Calculated properties

We ran PBE on neutral V(Na) in Na2SeO4 [Fddd, orthorhombic] (28-atom cell, chemical potentials of the pure elements) and found that its formation energy is 5.0 eV.

We ran LDA on neutral V(Ba) in BaTiO3 [Amm2, orthorhombic] (biaxially strained by +2.4% in the (001) plane, supercell of 30 atoms, pure-element chemical potentials) (remark: doubtful) and found that its formation energy is 9.9 eV.

When neutral Si(Ge) (site 2 of 5) in ordered Si0.5Ge2.5N4 [Pm, monoclinic] (28-atom cell, chemical potentials of the pure elements) is calculated with PBEsol, the formation energy is -2.3 eV.

We ran r2SCAN+rVV10 on a neutral F vacancy (site 3 of 4) in Na4CuPdF8 [P-1] (28-atom cell, from the pure elements) (remark: doubtful: it includes the strain energy of another functional's geometry) and found that its formation energy is 3.8 eV.

We ran PBEsol on neutral C(Si) (site 2 of 3) in ordered Sn0.4Si0.6C [R3m, rhombohedral] (30-atom cell, chemical potentials of the pure elements) and found that its formation energy is 4.7 eV.

When neutral H(i) in HfTaC2 [R-3m, rhombohedral] (28-atom cell, chemical potentials of the pure elements) is calculated with MACE-MPA-0 (machine-learned potential), the formation energy is 1.2 eV.

When neutral V(Se) in ordered LiInSe0.5S1.5 [C2, monoclinic] (48-atom cell, chemical potentials of the pure elements) is calculated with r²SCAN, the formation energy is 2.3 eV.

When a neutral N interstitial in MoN [P63/mmc] (32-atom cell, N-rich) is calculated with PBEsol, the formation energy is 3.0 eV.

We ran r2SCAN+D3(BJ) on neutral Vac(Cs) in CsVBr3 [P63/mmc, hexagonal] (30-atom cell, chemical potentials of the pure elements) (remark: not the ground state; doubtful: it includes the strain energy of another functional's geometry) and found that its formation energy is 3.3 eV.

When neutral V(O) (site 2 of 5) in Ba2Sr2MoRuO8 [Amm2, orthorhombic] (28-atom cell, chemical potentials of the pure elements) is calculated with PBE, the formation energy is 5.1 eV.

When neutral Lu(i) in cubic LuH2 (24-atom cell, Lu-rich growth conditions) is calculated with LDA (remark: doubtful: it includes the strain energy of another functional's geometry), the formation energy is 5.4 eV.

When neutral V(Ga) (8-fold site) in Li4PtPdGa2 [R3m, rhombohedral] (32-atom cell, chemical potentials of the pure elements) is calculated with PBE, the formation energy is 1.8 eV.